r2SCAN ΔSCF on r2SCAN+rVV10 geometries gives a Si atom (in a molecule with no bond to the surface; bonded to H and 3 N) of intact adsorbed SiH(NMe2)3 on amorphous SiO2 with 4.1 OH per nm² (coverage 0.69 per nm²) (remark: its lab check passed, but had no case like this; one small patch, and a learned potential made the glass; the surface is metastable, as it has a lower form) a core-level Si 2p3/2 binding energy (from the vacuum level of the adsorbate-free surface, calibrated to one measured line) of 106.75 eV, a core-level Si 2p3/2 binding-energy shift (relative to the substrate's own line) of -2.11 eV, an initial-state part of the Si 2p3/2 shift (relative to the substrate's own line) of -1.71 eV and a final-state (screening) part of the Si 2p3/2 shift (relative to the substrate's own line) of -0.40 eV.
HSE06 ΔSCF on r2SCAN+rVV10 geometries predicts that a Si atom (in Cl3Si; bonded to 3 Cl, and to Si of the surface) of the adsorbed product of the step Si-H* + SiCl4 → Si-SiCl3* + HCl on (2×1)-reconstructed Si(100) surface with each dimer atom capped by one H (adsorbate coverage of 0.85 per nm²) (remark: its lab check passed, but had no case like this; the product may have lower forms) has a core-level Si 2p3/2 binding energy (from the vacuum level of the adsorbate-free surface, calibrated to one measured line) of 107.09 eV and a core-level Si 2p3/2 binding-energy shift (relative to the substrate's own line) of 3.18 eV.
r2SCAN ΔSCF on r2SCAN+rVV10 geometries predicts that a surface Si atom (bonded to 4 Ni and Si, and to S of the adsorbate; level with the adsorbate-free surface's top heavy atom) beside reacted MeSH (split into CH3S (on Si) and H (on Si)) on clean NiSi(010) (Pnma setting, b the shortest axis) (adsorbate coverage of 0.89 per nm²) (remark: its lab check passed, but had no case like this; the thin slab distorts; the surface is metastable, as it has a lower form; other products may be lower) has a core-level Si 2p3/2 binding energy (from the Fermi level, calibrated to one measured line) of 99.56 eV, a core-level Si 2p3/2 binding-energy shift (relative to the substrate's own line) of -0.01 eV, an initial-state part of the Si 2p3/2 shift (relative to the substrate's own line) of -0.04 eV and a final-state (screening) part of the Si 2p3/2 shift (relative to the substrate's own line) of 0.03 eV.
PBEsol ΔSCF on r2SCAN+rVV10 geometries predicts that a surface Si atom (bonded to 3 Co and 3 Si, and to N of the adsorbate; 0.1 Å below the adsorbate-free surface's top heavy atom) beside intact adsorbed pyridine on CoSi2(111) without adsorbates, its outer trilayer consisting of one Co plane between two Si planes (adsorbate coverage of 0.91 per nm²) (remark: its lab check passed, but had no case like this) has a core-level Si 2p3/2 binding energy (from the Fermi level, calibrated to one measured line) of 99.67 eV and a core-level Si 2p3/2 binding-energy shift (relative to the substrate's own line) of 0.09 eV.
PBEsol ΔSCF on r2SCAN+rVV10 geometries predicts that a surface Si atom (bonded to 3 N, and to Cl of the adsorbate; 0.3 Å below the adsorbate-free surface's top heavy atom; one of 2 alike) beside intact adsorbed SiCl4 on bare β-Si3N4 (0001) surface (adsorbate coverage of 0.67 per nm²) (remark: its lab check passed, but had no case like this; the surface is metastable, as it has a lower form; at best metastable, as a reacted form is lower) has a core-level Si 2p3/2 binding energy (from the vacuum level of the adsorbate-free surface, calibrated to one measured line) of 106.98 eV and a core-level Si 2p3/2 binding-energy shift (relative to the substrate's own line) of 0.25 eV.